Calculated properties

When silicon containing 10^20.1 gallium atoms per cm³ and grown at 1200 °C is calculated with r²SCAN, the common logarithm of the number of holes per cubic centimeter is 20.10 and the supersaturation Δμ is -0.228 eV.